With PBE, we obtain for the (100) surface of LiBaGaP2 (space group I-4m2) (7.9 Å film) (remark: doubtful: it includes the strain energy of another functional's geometry) a specific surface energy of 0.66 J m-2.

With PET-OMAD-S (machine-learned potential), we obtain for a MnP-type WP(001) slab (space group Pnma) (t_film = 6.2 Å) a specific surface energy of 2.35 J m-2.

Calculations on a NbTiSi₄(110) slab (space group F222) (t_film = 4.1 Å) with PBE (remark: doubtful: it includes the strain energy of another functional's geometry) yield a specific surface energy of 1.89 J m-2.

With PET-OMAD-S (machine-learned potential), we obtain for an Al₄Ni₃(001) slab (space group C2/m) (t_film = 13.6 Å) a specific surface energy of 1.61 J m-2.

Calculations on the (101) surface of phi-AgIn2 (space group I4/mcm) (6.7 Å film) with PET-MAD-S 1.6 (machine-learned potential) yield a specific surface energy of 0.58 J m-2.

Calculations on a ZnMg₃O₄(112̄0) slab (space group R3̄m) (t_film = 7.6 Å) with PBE+D3(BJ) (remark: doubtful: it includes the strain energy of another functional's geometry) yield a specific surface energy of 2.66 J m-2.

With PBE, we obtain for the (010) surface of AlIn5As6 (space group Cm) (19.1 Å film) (remark: doubtful: it includes the strain energy of another functional's geometry) a specific surface energy of 0.46 J m-2.

Calculations on the (11-20) surface of HgZn2Te3 (space group P3m1) (6.6 Å film) with PBEsol yield a specific surface energy of 0.27 J m-2.

With PBEsol, we obtain for the (110) surface of Rb2BrI (space group P4/mmm) (10.6 Å film) a specific surface energy of 0.09 J m-2.

With PBE, we obtain for an α-MoSi₂(001) slab (t_film = 11.8 Å) a specific surface energy of 2.32 J m-2.

With PET-MAD-S 1.6 (machine-learned potential), we obtain for the (11-20) surface of MgZnTe2 (space group P3m1) (4.4 Å film) a specific surface energy of 0.28 J m-2.

With MACE-MPA-0 (machine-learned potential), we obtain for a cubic AlP(110) slab (t_film = 7.8 Å) a specific surface energy of 0.83 J m-2.

Calculations on a Zn₂SSe(112̄0) slab (space group R3m) (t_film = 7.8 Å) with CHGNet 0.3.0 (machine-learned potential) yield a specific surface energy of 0.29 J m-2.

Calculations on an AlCuCoTi(110) slab (space group Pmm2) (t_film = 8.7 Å) with EAM (force field) yield a specific surface energy of 1.36 J m-2.

Calculations on a Nb₂TaP₃(010) slab (space group Cc) (t_film = 21.1 Å) with PBEsol yield a specific surface energy of 2.62 J m-2.

Calculations on a Hg₂Th(112̄0) slab (space group P6₃/mmc) (t_film = 4.8 Å) with PET-OMat-S (machine-learned potential) yield a specific surface energy of 0.79 J m-2.

Calculations on a GaAlN₂(100) slab (space group P4̄m2) (t_film = 7.9 Å) with PET-OMat-S (machine-learned potential) yield a specific surface energy of 2.00 J m-2.

Calculations on a SnGeSb₂Te₅(010) slab (space group Cm) (t_film = 12.2 Å) with PBE (remark: doubtful: it includes the strain energy of another functional's geometry) yield a specific surface energy of 0.12 J m-2.

Calculations on a Ga₃AsSb₂(112̄0) slab (space group P3m1) (t_film = 4.2 Å) with PBEsol yield a specific surface energy of 0.46 J m-2.

Calculations on a CuNiIrRu(110) slab (space group Pmm2) (t_film = 4.4 Å) with PET-OMat-S (machine-learned potential) yield a specific surface energy of 1.98 J m-2.

Calculations on a Sn₂SeTe(112̄0) slab (space group R3̄m) (t_film = 4.3 Å) with PBEsol yield a specific surface energy of 0.26 J m-2.

Calculations on a Mo₄Ta(0001) slab (space group R3̄m) (t_film = 13.7 Å) with EAM (force field) yield a specific surface energy of 2.65 J m-2.

Calculations on a Ni₂SiGe(010) slab (space group Pmc2₁) (t_film = 17.2 Å) with PET-OMat-S (machine-learned potential) yield a specific surface energy of 1.79 J m-2.

As measured, SiO2 (phase not stated) has a mean surface energy of 0.307 J/m² (silica). Calculations on a SiO₂(110) slab (space group I4̄) (t_film = 6.3 Å) with Vashishta (force field) yield a specific surface energy of 0.26 J m-2.